Simulation summary

crystal  space group  theory  remark  enthalpy of mixing ΔH_mix from the I-42d end members BeSnSb2 and BePbSb2 [meV/atom]
Be2SnPbSb4  I-4  HSE  doubtful: it includes the strain energy of another functional's geometry  1.061